Simulation summary

At the PBEsol level, monoclinic Mg2Cd2STe3 in #8 (at 0.5 GPa) (remark: doubtful) shows an average high-frequency dielectric constant of 6.627 and a mean long-wavelength refractive index of 2.574.
According to r2SCAN, orthorhombic LiTlCl2 in #63 has an average high-frequency dielectric constant of 3.419 and a mean long-wavelength refractive index of 1.849.
According to PBEsol, orthorhombic Na3SbS2Se2 in #42 (remark: doubtful) has an average high-frequency dielectric constant of 5.642 and a mean long-wavelength refractive index of 2.375.
At the PBEsol level, triclinic Li2AlInSeS3 in #1 shows an average high-frequency dielectric constant of 5.008 and a mean long-wavelength refractive index of 2.238.
According to PBEsol, monoclinic Sr5MgSe5S in #8 has an average high-frequency dielectric constant of 5.559 and a mean long-wavelength refractive index of 2.358.
At the PBEsol level, rhombohedral zinc hexafluorozirconate in #148 (-0.8% uniaxial strain along [0001]) shows an average high-frequency dielectric constant of 2.233, a mean long-wavelength refractive index of 1.494 and a signed birefringence (nε − nω) of -0.003.
At the PBEsol level, CsKAuCl in R3m shows an average high-frequency dielectric constant of 3.251, a mean long-wavelength refractive index of 1.803 and a signed birefringence (nε − nω) of -0.056.
According to PBEsol, cubic NbRhGe in #216 (remark: doubtful) has an average high-frequency dielectric constant of 22.81, an isotropic average of the lattice thermal conductivity tensor at 300 K of 34.12 W m⁻¹ K⁻¹, an orientation-averaged phonon thermal conductivity at 300 K for isotopically pure material of 36.63 W m⁻¹ K⁻¹ and a mean long-wavelength refractive index of 4.776.
At the r2SCAN level, monoclinic AlGa3Se6 in #8 shows an average high-frequency dielectric constant of 5.273 and a mean long-wavelength refractive index of 2.296.
According to PBEsol, AcLuO3 in Cm (remark: doubtful: the cell's symmetry or starting geometry may have kept it from a lower structure) has an average high-frequency dielectric constant of 4.655.
According to r2SCAN, hexagonal CsRbBr2 in #187 (1 + 1 superlattice) has an average high-frequency dielectric constant of 2.445, a mean long-wavelength refractive index of 1.564 and a signed birefringence (nε − nω) of 0.031.
At the r2SCAN level, tetragonal LaNbS4 in #88 shows an average high-frequency dielectric constant of 7.609 and a mean long-wavelength refractive index of 2.758.
According to PBEsol, orthorhombic Mg3Hf2TiIr3Ga3 in #44 (+3.6% biaxial strain in the (001) plane) (remark: doubtful) has an average high-frequency dielectric constant of 21.04 and a mean long-wavelength refractive index of 4.587.
According to PBEsol, MgCu2SiSe4 in Pmn21 (+6.75% shear strain between [010] and [100]) (remark: doubtful) has an average high-frequency dielectric constant of 8.503 and a mean long-wavelength refractive index of 2.916.
According to r²SCAN+D3(BJ)-ATM, orthorhombic BaGa2S2Te2 in #66 has an average high-frequency dielectric constant of 5.823 and a mean long-wavelength refractive index of 2.413.
According to PBEsol, hexagonal Lu2Cl3I3 in #174 (on the lattice of La2Cl3I3) has an average high-frequency dielectric constant of 4.888, a mean long-wavelength refractive index of 2.211 and a signed birefringence (nε − nω) of 0.097.
At the r2SCAN level, trigonal CsKZrF6 in #149 (-3% biaxial strain in the (10-10) plane) shows an average high-frequency dielectric constant of 1.904 and a mean long-wavelength refractive index of 1.380.
At the PBEsol level, CaGaAsO in P63mc (remark: doubtful: two programs disagree under PBEsol) shows an average high-frequency dielectric constant of 7.956, a mean long-wavelength refractive index of 2.821 and a signed birefringence (nε − nω) of -0.667.
According to PBEsol, Sr2SeS2 in C2/m (remark: doubtful) has an average high-frequency dielectric constant of 6.501 and a mean long-wavelength refractive index of 2.550.
According to r2SCAN, orthorhombic Ba4PBr5 in #71 has an average high-frequency dielectric constant of 3.664 and a mean long-wavelength refractive index of 1.914.
According to GAM, orthorhombic BaRaSe2 in #59 (2 + 2 superlattice) has an average high-frequency dielectric constant of 4.913 and a mean long-wavelength refractive index of 2.217.
According to r²SCAN+D3(BJ), tetragonal Cs3RbN6Br2 in #75 has an average high-frequency dielectric constant of 2.672, a mean long-wavelength refractive index of 1.635 and a signed birefringence (nε − nω) of -0.098.
According to r2SCAN, monoclinic Ac4N2SeO2 in #12 (remark: doubtful) has an average high-frequency dielectric constant of 5.494 and a mean long-wavelength refractive index of 2.344.
At the PBEsol level, monoclinic Al2Si2AsP in #8 (remark: doubtful) shows an average high-frequency dielectric constant of 10.66 and a mean long-wavelength refractive index of 3.266.